gaseous SiFCl2, name: dichlorofluorosilyl radical / G0W0@ωB97X-D3(BJ)//ωB97X-D3(BJ) (remark: not checked against measurements) / binding energy of occupied level 1 (counted from the highest, with levels of like energy grouped) 9.8 eV / binding energy of occupied level 2 (counted from the highest, with levels of like energy grouped) 12.4 eV / binding energy of occupied level 3 (counted from the highest, with levels of like energy grouped) 12.7 eV / binding energy of occupied level 4 (counted from the highest, with levels of like energy grouped) 13.2 eV / binding energy of occupied level 5 (counted from the highest, with levels of like energy grouped) 13.4 eV / binding energy of occupied level 6 (counted from the highest, with levels of like energy grouped) 13.7 eV
gas-phase ligand exchange Pt(CH3)3Cp + BH3 → PtH(CH3)2Cp + BH2CH3 / transition-state theory with Eckart tunneling on ωB97M-V//ωB97X-D3(BJ) (remark: not checked against measurements) / log10 of the rate constant in cm³ molecule⁻¹ s⁻¹ (400 °C, high-pressure limit) -19.2
4H-silicon carbide in P63mc, substitutional Mg impurity at the Si site adjacent to a substitutional F impurity at the C site, 4H polytype, charge +1, on the Si site with 4 C at 1.88 to 1.89 Å and the C site with 4 Si at 1.88 to 1.90 Å, atom: F with 3 Si at 1.88 to 2.31 Å and 1 Mg at 2.06 Å, part of the defect / HSE06 ΔSCF on r2SCAN geometries (remark: such values missed their lab check, which had only other elements) / core-level F 1s binding-energy shift (relative to F on C's site at charge +1) 0.44 eV
Si-O cleavage by aqueous HF/H3PO4 in a Si(OSiH3)2(OH)-OH cluster representing SiO2, 3 additional explicit water molecules, 1 M preassociated etchant, associative pathway / ωB97M-V/SMD//B3LYP-D4 (remark: this method missed its lab check) / Gibbs energy barrier at 25 °C (largest rise from the reactants or any minimum reached first) 59.5 kJ/mol / log10 of the Eyring rate per bond in s⁻¹ (25 °C, 1 mol/L of preassociated etchant) 2.4
Si3N4/Al0.25Ga0.75N (polar faces), N atom (bonded to 3 Si at 1.70 to 1.77 Å; 5.2 Å from the defect's centre; 4.0 Å into the amorphous Si3N4 from the interface at the metal face (0001) of Al0.25Ga0.75N) at an N vacancy (charge -1; 1.2 Å into the amorphous Si3N4 from the interface at the metal face (0001) of Al0.25Ga0.75N) in a stack / r2SCAN ΔSCF on HSE06 geometries (remark: atoms' shifts narrowly missed their lab check; one small model of the interface) / core-level N 1s binding-energy shift (relative to the same atom without the defect) -0.31 eV
the reaction Rh(cod)(Cp)* + O* → Rh(cyclo[CCHCHCHCH])(cod)* + OH* on Rh(100), cod: 1,5-cyclooctadiene / harmonic transition-state theory on optB88-vdW//rev-vdW-DF2 (remark: the same calculation in rev-vdW-DF2 missed its lab check on barriers; an adsorbate's ring lies on the surface, and has nearly left its metal) / log10 of the backward rate constant in s⁻¹ (300 °C, per site at unit coverages) -13.7
Si(100)-(2×1), with one H on each dimer atom, O atom (bonded to 2 Si of the surface) of reacted MoOCl4 (split into Cl4Mo (on H) and O (on Si)), coverage 0.85 per nm² / r2SCAN ΔSCF on r2SCAN+rVV10 geometries (remark: not checked against measurements; other products may be lower) / core-level O 1s binding-energy shift (relative to O bonded to Mo in gaseous MoOCl4) -3.06 eV / initial-state part of the O 1s shift (relative to O bonded to Mo in gaseous MoOCl4) -2.39 eV / final-state (screening) part of the O 1s shift (relative to O bonded to Mo in gaseous MoOCl4) -0.67 eV
single F atom inserted into amorphous TaC, averaged over cells, excluding ZPE / r2SCAN (remark: not checked against measurements; an unconverged hop may be higher; leaves out a cell with no converged saddle; for H in metallic glasses such barriers are mostly above the measured ones; a learned potential made the glass) / activation energy of permeation (per atom, from F2 gas) -0.57 eV
SiH3Br adsorbed on Mo/Si-terminated tetragonal MoSi2(110) / optB88-vdW//rev-vdW-DF2 (remark: the same calculation in rev-vdW-DF2 missed its lab check on binding energies) / harmonic free energy of adsorption at 10 Pa (200 °C) -0.48 eV / harmonic free energy of adsorption at 10 Pa (300 °C) -0.23 eV / harmonic free energy of adsorption at 10 Pa (400 °C) 0.01 eV
amorphous In-Zn oxide (In:Zn = 5:1), Zn atom (bonded to 4 O; 2.98 Å from the defect) at interstitial H (charge -1; as H on metal; nearest metals In at 1.9 Å, In at 2.0 Å, In at 2.8 Å, Zn at 3.0 Å and In at 3.2 Å) / r2SCAN (remark: such values missed their lab check; a learned potential made the glass; usually not the lowest form at this charge; includes a lasting rearrangement of the glass) / quadrupole coupling C_Q of ⁶⁷Zn -21.0 MHz / field-gradient asymmetry η 0.69
amorphous-phase GeSe2, one HCl molecule, single-cell bottleneck, center-to-nearest-atom distance 1.69 Å in the pristine glass, closest approach 2.20 Å between H and Se / PBE0-D3(BJ) on r2SCAN+rVV10 geometries (remark: not checked against measurements; a learned potential made the glass; the gas only turns or shifts at the saddle; the barrier is only a lower bound for its path; a lower path may be missing; the top is approximate, as no saddle converged) / barrier to permeation (highest point of the easiest path through the glass, relative to the free gas) 0.65 eV
ditantalum nitride (Ta2N) in P-31m, substitutional Rh impurity at the N site, most stable of the symmetry-inequivalent sites, chemical-potential limits from the pure elements or the onset of spontaneous vacancies, other compounds neglected / PBEsol on r2SCAN geometries (remark: not checked against measurements) / solution energy (Ta-rich, Rh from bulk Rh) 3.97 eV / solution energy (N-rich, Rh from bulk Rh) 7.14 eV
IrH(PF3)4* → Ir(PF3)4* + H* on Ir(111) precovered with 5.0 O/nm², surface cell area 1.61 nm² / harmonic transition-state theory on rev-vdW-DF2 (remark: this method missed its lab check on clean surfaces' barriers; the saddle is mainly another motion than the bond's breaking) / log10 of the forward rate constant in s⁻¹ (200 °C) 6.6 / log10 of the forward rate constant in s⁻¹ (300 °C) 7.5 / log10 of the forward rate constant in s⁻¹ (400 °C) 8.1
hydroxylated monoclinic HfO2 (-111) with terminal and bridging OH densities of 2.3 and 2.3 nm⁻², one impact of a neutral 25 eV Ar atom, impinging normally, impact parameters 0.89 Å (O, 1.8 Å below the top) and 1.97 Å (O, 1.3 Å below the top), slab 0 K, depth below the host's uppermost atom, negative if above / r2SCAN molecular dynamics (remark: the total energy wasn't well conserved; one trajectory, not a mean) / kinetic energy of the projectile (at 37.8 fs) 2.72 eV / kinetic energy of the projectile (at 52.5 fs) 2.80 eV / kinetic energy of the projectile (at 94.5 fs) 2.88 eV / kinetic energy of the projectile (at 111 fs) 2.80 eV / kinetic energy of the projectile (at 127.5 fs) 2.91 eV / kinetic energy of the projectile (at 160.5 fs) 2.95 eV
low-cristobalite SiO2(101) (single-silanol coverage: 4.9 nm⁻²), band of the symmetric Mo-Cl stretch of Cl bonded to Mo (one mode per cell) at the reacting site after the step O-MoCl4* + N2H4 → O-MoCl3(NHNH2)* + HCl (earlier: MoCl5 binds at O-H and loses Cl as HCl), cell area 1.6 nm² / r2SCAN+rVV10 (remark: such values missed their lab check in r2SCAN+rVV10; the product may have lower forms; less sure, as it couples to atoms that were held) / harmonic wavenumber 378 cm-1 / harmonic wavenumber with D in place of H 376 cm-1
a-Ga-Zn-O (cation ratio Ga:Zn = 5:1), Zn atom (bonded to 4 O; 3.08 Å from the defect) at an O vacancy with one H 4.0 Å away (charge +1; as H on metal; the missing O was bonded to 3 Ga; the metals nearest to the vacant site are Ga at 1.7 Å, Ga at 2.1 Å, Ga at 2.4 Å, Ga at 3.0 Å and Ga at 3.4 Å) / HSE06 on r2SCAN geometries (remark: such values missed their lab check; a learned potential made the glass; includes a lasting rearrangement of the glass) / quadrupole coupling C_Q of ⁶⁷Zn -13.6 MHz
the reaction SiH2I2* → SiHI2* + H* on Ni/Si-terminated NiSi(111) precovered with 7.8 Ni per nm², 1.16 nm² cell / optB88-vdW//rev-vdW-DF2 (remark: not checked against measurements; the surface itself rearranges; an adsorbate has partly split; an adsorbed state may be short-lived; it may split as it lands) / reaction energy (each species adsorbed separately) 0.24 eV
a shorted capacitor of wurtzite Al0.67Sc0.33N (0001) between W(110) electrodes, 8 cation planes thick, ordered alloy with zigzag chains of the rarer cation, bcc W strained to fit the film, abrupt single-domain model, with 1/3 N added for each outermost cation at its top interface, at the bottom electrode / RPBE on r2SCAN+rVV10 geometries (remark: the same calculation in r2SCAN+rVV10 missed its lab check; includes any change in the interface's bonding) / change in the electron barrier on polarization switching (pointing away from the electrode minus toward it) -0.50 eV
amorphous oxide with a metal composition of In:Ga:Zn = 1:3:6, Zn atom (bonded to 4 O; 2.57 Å from the defect) at interstitial H (charge +1; as a hydroxyl; nearest metals Ga at 2.4 Å, Zn at 2.6 Å, Zn at 2.6 Å, Ga at 2.8 Å and Zn at 3.1 Å) / HSE06 on r2SCAN geometries (remark: such values missed their lab check; a learned potential made the glass) / quadrupole coupling C_Q of ⁶⁷Zn 22.6 MHz
cubic boron arsenide, H at an interstitial site, charge state -1, C_3v symmetry / r2SCAN / bond length H-B (at the defect, 64-site cell, one k-point) 1.202 Å / net spin moment 0 μB
N_O near the a-Al2O3/a-InGaZnO4 interface, 0.2 Å into the a-InGaZnO4 from interface 1 / HISS (remark: one site in one model; shallow levels aren't counted; includes a wider rearrangement of the stack; its depth differs with its charge) / stable charge with the Fermi level at the VBM of amorphous InGaZnO4 7 e
surface-bound Al(CH3CH(CH2)CH3)Cl2 on Ni2Al3 (10-11), Al-terminated / r2SCAN+rVV10//rev-vdW-DF2 (remark: the same calculation in rev-vdW-DF2 missed its lab check) / adsorption energy (negative if bound) -2.60 eV / formation energy (against Al(s), CH4(g), HCl(g) and H2(g)) -1.96 eV
adsorbed Al monomer at a type-B step (triangular microfacet) on Ag(111) / r2SCAN+rVV10 (remark: the adatom is metastable, as it's lower once it enters or rearranges the surface) / energy at the step's foot relative to the terrace -0.737 eV
Pca2₁ Hf0.5Zr0.5O2 with 12.5% Pr on cation sites, compensated by vacancies on 3.12% of O sites, fully relaxed, one Hf14Zr14Pr4O62 special quasirandom structure (SQS), single-domain, x_1 along the long axis and x_3 along P, with P referenced to fluorite / HSE06 (remark: not checked against measurements) / piezoelectric constant d33 -1.1 pm/V / piezoelectric constant d31 -1.6 pm/V / piezoelectric constant d32 -2.2 pm/V / piezoelectric constant d15 0.0 pm/V / piezoelectric constant d24 7.9 pm/V / piezoelectric constant d33,f of a clamped film (along c) -2.32 pm/V
gaseous NbCl4(OiPr), name: tetrachloro(isopropoxo)niobium / binary-encounter-Bethe (BEB) theory on Hartree-Fock orbitals with an ωB97M-V threshold (remark: not checked against measurements) / electron-impact ionization rate coefficient (Maxwellian electrons, kT = 2 eV) 2.9e-16 m³/s / electron-impact ionization rate coefficient (Maxwellian electrons, kT = 3 eV) 3.1e-15 m³/s / electron-impact ionization rate coefficient (Maxwellian electrons, kT = 5 eV) 2.5e-14 m³/s / electron-impact ionization rate coefficient (Maxwellian electrons, kT = 10 eV) 1.5e-13 m³/s
a-In-Zn-O (cation ratio In:Zn = 1:3), Zn atom (bonded to 4 O; 2.63 Å from the defect) at two interstitial H from a split H2 (charge 0; as one H on metal and a hydroxyl; the metals nearest to either H are Zn at 1.6 Å, Zn at 2.3 Å, Zn at 2.4 Å, Zn at 2.4 Å and Zn at 2.6 Å) / HSE06 on r2SCAN geometries (remark: such values missed their lab check; a learned potential made the glass) / quadrupole coupling C_Q of ⁶⁷Zn -14.7 MHz
Ru(0001) with one fcc-bound H atom per top-layer Ru atom, C atom (in a molecule with no bond to the surface; bonded to 3 H and In; one of 3 alike) of intact adsorbed InMe3, θ = 0.99 nm⁻² / r2SCAN+rVV10 / bond length C-H 1.09 Å / bond length C-In 2.18 Å / height above the adsorbate-free surface's top heavy atom 3.7 Å
5-layer MoS2 polytype stacked AbA CaC BcB CaC AcA (anion sites in capitals, lettered from the bottom), stacking order: bottom → top, anions: uppercase / rev-vdW-DF2 (remark: not checked against measurements; this method probably binds layers somewhat too strongly) / interlayer binding energy (per interface) 22.69 meV/Å²
orthorhombic Hf0.5Zr0.5O2 between W(001) electrodes with 6.0 more O per nm², W atom (bonded to 1 N at 1.93 Å, 1 O at 2.03 Å and 6 W at 2.57 to 3.47 Å; bonded to the added N; in the electrode's outer plane that the polarization points towards) at N on O's site (in the electrode's outer plane that the polarization points towards) in a stack / PBEsol ΔSCF on r2SCAN geometries (remark: atoms' shifts narrowly missed their lab check; one small model of the interface; the stack has a lower, rebuilt form; includes a wider rearrangement of the stack; atoms move off their sites) / core-level W 4f7/2 binding energy (from the Fermi level, calibrated to one measured line) 31.38 eV / core-level W 4f binding-energy shift (relative to the mean line inside the electrode without the defect) 0.33 eV / initial-state part of the W 4f shift (relative to the mean line inside the electrode without the defect) 0.46 eV / final-state (screening) part of the W 4f shift (relative to the mean line inside the electrode without the defect) -0.13 eV
V_Ga near the interface of SiO2 on polar GaN surfaces, 0.6 Å deep in GaN from interface 1, the Ga-polar (0001) face of GaN in contact with SiO2, coordinated by 3 N and 1 O / r2SCAN (remark: one site in one model; a metastable level in HSE06; includes a wider rearrangement of the stack; the carrier is trapped on other atoms nearby; not converged with the cell's size; the same calculation in HSE06 missed its lab check) / transition level above valence band of GaN (+3/+2) 0.74 eV
missing O atom with 2 F atoms added, near the boundary of amorphous HfO2 on amorphous SiO2, 2.0 Å into the a-HfO2 from interface 1 / TASK (remark: one site in one model; shallow levels aren't counted) / stable charge with the Fermi level at the VBM of amorphous HfO2 2 e / stable charge with the Fermi level at the CBM of amorphous HfO2 0.00 e
hydroxylated α-Al2O3(0001), with 15.3 bridging OH per nm², reaction O-H* + Ta(NtBu)(NEt2)3 → O-Ta(NtBu)(NEt2)2* + HNEt2 (first ligand exchange), 1.37 nm² cell / HSE06-D3(BJ)//r2SCAN+rVV10 (remark: r2SCAN+rVV10 missed its lab check on barriers) / activation barrier (largest rise from a minimum to a saddle) 1.08 eV / transition-state energy (relative to the separated reactants) -0.36 eV / reverse barrier (from an intermediate) 0.23 eV